Calculated properties

[HSE06] TlFeO(CO3) (Pnma, orthorhombic): ΔH_f = -1.39 eV per atom
[r²SCAN] Y2Fe3CoGe4 (P-4m2): ΔH_f = -0.47 eV per atom
[r²SCAN] NiNb2N4 (P1): ΔH_f = -0.64 eV per atom
[r²SCAN] Ho2Mn2Fe2Ge2CN (C2/m, monoclinic): ΔH_f = -0.62 eV per atom
[HSE06] SrCa2In2N4 (P21/m): ΔH_f = -0.47 eV per atom
[r²SCAN] palladium hafnium oxide (PdHf2O6) (C2/c, monoclinic): ΔH_f = -2.61 eV per atom
[r²SCAN] indium titanium vanadium sulfide (In2Ti2VS6) (P-31m, trigonal): ΔH_f = -1.17 eV per atom
[r²SCAN] NbAuSn2 intermetallic (P1, triclinic): ΔH_f = -0.04 eV per atom
[r²SCAN] Ti2RuO6 (P-421m), no spin: ΔH_f = -2.58 eV per atom
[r2SCAN+rVV10] Te2S3 (P1, triclinic): ΔH_f = 0.02 eV per atom
[r2SCAN+U] cobalt indium oxide (CoInO3) (R3c, rhombohedral), without spin polarization: ΔH_f = -1.46 eV per atom
[PBEsol] InVO4 (I41/a): ΔH_f = -2.04 eV per atom
[r2SCAN+U] copper nickel tungsten oxide (Cu2NiWO5) (C2/m, monoclinic): ΔH_f = -1.36 eV per atom
[r²SCAN] Ti4O3N2 (P3): ΔH_f = -2.57 eV per atom
[r2SCAN+rVV10] Ti3CTe (Cmcm): ΔH_f = -0.80 eV per atom
[r2SCAN+rVV10] Pb2TiO5 (Pc): ΔH_f = -1.98 eV per atom
[r2SCAN+rVV10] Th3IrH4O4 (P4/mbm, tetragonal): ΔH_f = -2.28 eV per atom
[r²SCAN] orthorhombic MnCoSi (Pnma, orthorhombic): ΔH_f = -0.46 eV per atom
[r²SCAN] copper zinc oxide (Cu4ZnO3) (Pmmm, orthorhombic): ΔH_f = -0.75 eV per atom
[r²SCAN] copper gallium vanadium nitride (CuGa2VN4) (Pmn2_1, orthorhombic): ΔH_f = -0.52 eV per atom
[r²SCAN] Sr2LuYAl2Ti2O12 (P1, triclinic): ΔH_f = -3.50 eV per atom
[r²SCAN] iron rhodium silicide (Fe2Rh3Si) (P4/nmm, tetragonal): ΔH_f = -0.46 eV per atom
[r2SCAN+rVV10] HfNi4As4 (C2/m): ΔH_f = -0.45 eV per atom
[r2SCAN+rVV10] K16LiV8Mn7H48 (R3m, rhombohedral): ΔH_f = -0.27 eV per atom